{"compound": "ZnAlSbTe", "space_group": "Pmn21", "system": "temperature: 600, bands: hse06, carriers: holes, doping: 19", "method": "perturbation theory (r2SCAN)", "ion-clamped dielectric constant passed to AMSET": 9.0}
{"compound": "Ga2AlTe3", "space_group": "C2/m", "system": "temperature: 600, bands: hse06, carriers: holes, doping: 19", "method": "perturbation theory (r2SCAN)", "ion-clamped dielectric constant passed to AMSET": 7.3}
{"compound": "γ-lithium metaborate", "method": "perturbation theory (r2SCAN)", "ion-clamped dielectric constant passed to AMSET": 2.8}
{"compound": "Ba2InO3Cl", "space_group": "P4/nmm", "system": "temperature: 600, bands: hse06, carriers: holes, doping: 19", "method": "perturbation theory (r2SCAN)", "ion-clamped dielectric constant passed to AMSET": 3.8}
{"compound": "tungsten(IV) telluride", "space_group": "R3m", "method": "perturbation theory (r2SCAN)", "ion-clamped dielectric constant passed to AMSET": 14.3}
{"compound": "ZrSnO3", "space_group": "R-3", "method": "perturbation theory (r2SCAN)", "ion-clamped dielectric constant passed to AMSET": 4.3}
{"compound": "ordered Hg0.5Zn0.5Te0.25Se0.75", "space_group": "C2", "method": "perturbation theory (r2SCAN)", "ion-clamped dielectric constant passed to AMSET": 9.4}
{"compound": "Zn2GeTe4", "space_group": "I-42m", "method": "perturbation theory (r2SCAN)", "ion-clamped dielectric constant passed to AMSET": 9.5}
{"compound": "half-Heusler LiGaSi", "method": "perturbation theory (r2SCAN)", "ion-clamped dielectric constant passed to AMSET": 17.2}
{"compound": "CaMgZnAs2", "space_group": "P3m1", "system": "temperature: 900, bands: hse06, carriers: electrons, doping: 19", "method": "perturbation theory (r2SCAN)", "ion-clamped dielectric constant passed to AMSET": 9.3}
{"compound": "PbCu2O2", "space_group": "C2/c", "method": "perturbation theory (r2SCAN)", "ion-clamped dielectric constant passed to AMSET": 8.0}
{"compound": "ordered CuIn0.5Al0.5SeS", "space_group": "P1", "method": "perturbation theory (r2SCAN)", "ion-clamped dielectric constant passed to AMSET": 7.7}
{"compound": "CaZn2Te3", "space_group": "Cc", "method": "perturbation theory (r2SCAN)", "ion-clamped dielectric constant passed to AMSET": 6.4}
{"compound": "Na2AuP", "space_group": "Cmcm", "method": "perturbation theory (r2SCAN)", "ion-clamped dielectric constant passed to AMSET": 11.3}
{"compound": "Ba2SnTe3", "space_group": "C2/c", "method": "perturbation theory (r2SCAN)", "ion-clamped dielectric constant passed to AMSET": 7.7}
{"compound": "Lu6UO12", "space_group": "R-3", "method": "perturbation theory (r2SCAN)", "ion-clamped dielectric constant passed to AMSET": 4.3}
{"compound": "Ga4GeSb2Te", "space_group": "I-42m", "system": "temperature: 600, bands: hse06, carriers: holes, doping: 19", "method": "perturbation theory (r2SCAN)", "ion-clamped dielectric constant passed to AMSET": 14.5}
{"compound": "Ga2SiTe", "space_group": "I-42d", "method": "perturbation theory (r2SCAN)", "ion-clamped dielectric constant passed to AMSET": 12.2}
{"compound": "Al2BiSb", "space_group": "I-42d", "method": "perturbation theory (r2SCAN)", "ion-clamped dielectric constant passed to AMSET": 12.0}
{"compound": "Ba3Sc(CO3)F7", "space_group": "Cmcm", "method": "perturbation theory (r2SCAN)", "ion-clamped dielectric constant passed to AMSET": 2.5}
{"compound": "Zn2TaN3", "space_group": "Cmc21", "method": "perturbation theory (r2SCAN)", "ion-clamped dielectric constant passed to AMSET": 6.4}
{"compound": "ordered Mg0.75Cd0.25Te", "space_group": "P-4m2", "system": "temperature: 600, bands: hse06, carriers: electrons, doping: 19", "method": "perturbation theory (r2SCAN)", "ion-clamped dielectric constant passed to AMSET": 5.5}
{"compound": "TiSnO4", "space_group": "P-421m", "system": "temperature: 900, bands: hse06, carriers: holes, doping: 19", "method": "perturbation theory (r2SCAN+U)", "ion-clamped dielectric constant passed to AMSET": 5.2}
{"compound": "ScGe3Te6", "space_group": "P-1", "system": "temperature: 600, bands: hse06, carriers: holes, doping: 19", "method": "perturbation theory (r2SCAN)", "ion-clamped dielectric constant passed to AMSET": 11.9}
{"compound": "AgCdInS3", "space_group": "Cm", "method": "perturbation theory (r2SCAN)", "ion-clamped dielectric constant passed to AMSET": 6.4}
{"compound": "Li5BiS4", "space_group": "Immm", "method": "perturbation theory (r2SCAN)", "ion-clamped dielectric constant passed to AMSET": 5.4}
{"compound": "potassium tetraselenotungstate", "space_group": "Pnma", "method": "perturbation theory (r2SCAN)", "ion-clamped dielectric constant passed to AMSET": 5.0}
{"compound": "AgScSe2", "space_group": "P3m1", "system": "temperature: 300, bands: hse06, carriers: electrons, doping: 19", "method": "perturbation theory (r2SCAN)", "ion-clamped dielectric constant passed to AMSET": 8.4}
{"compound": "Ag2ZnGeS4", "space_group": "Pc", "system": "temperature: 600, bands: hse06, carriers: electrons, doping: 19", "method": "perturbation theory (r2SCAN)", "ion-clamped dielectric constant passed to AMSET": 6.3}
{"compound": "1T-hafnium(IV) selenide", "space_group": "P-3m1", "system": "temperature: 600, bands: hse06, carriers: holes, doping: 19", "method": "perturbation theory (r2SCAN)", "ion-clamped dielectric constant passed to AMSET": 9.5}
{"compound": "trilithium nitride", "space_group": "P63/mmc", "method": "perturbation theory (r2SCAN)", "ion-clamped dielectric constant passed to AMSET": 4.9}
{"compound": "ordered CdSn0.5Ge0.5P2", "space_group": "I-4", "method": "perturbation theory (r2SCAN)", "ion-clamped dielectric constant passed to AMSET": 10.7}